## 2H-VS2 (space group P63/mmc), sheet, 1 layer
PBE+D3(BJ) results
formation energy: -0.90 eV per atom

## monoclinic WMoSe₄ (space group Pm), free-standing 2D crystal, thickness 1 layer
SevenNet-0+D3(BJ) (machine-learned potential) results
formation energy: -0.59 eV per atom

## BAl2InSb2As2 (space group Amm2)
PET-OMAD-S (machine-learned potential) results
formation energy: 0.06 eV per atom

## trigonal Sn₂SiGe₃ (space group P3m1)
DFT-PBEsol results
formation energy: 0.07 eV per atom